| compound | symmetry | system | theory | remark | result |
|---|---|---|---|---|---|
| Co1 Hf2 N2 | I4/mmm | (001) face, 17.4 Å thick | HSE | doubtful: the cells may be in different spin or electronic states, so their differences needn't come from the stated change | work function Φ 2.53 eV |
| Co2 Cr2 Ni1 Pt3 | Fmmm | - | GGA-PBEsol | doubtful | bulk modulus 232 GPa |
| Sc3ZrO6 | P21/m | neutral O vacancy (site 4 of 6), 40-atom cell | TM | - | D(E) averaged from about 0.4 eV below to about 0.4 eV above EF 0.117 states/eV per atom |
| As1 Ge1 Ni1 Zr1 | P4/nmm | (100) face, 3.7 Å thick | GAM | - | work function Φ 4.00 eV |